compound	system	functional	remark	ΔE_seg for the most stable segregation site, bulk Cu substitutional reference (negative = attractive) [eV]
Al at the Σ9 (111)/(-1-15)[1-10] ATGB of fcc Cu	1.00 nm² per solute atom	PBEsol	the same calculation in r2SCAN missed its lab check	-0.18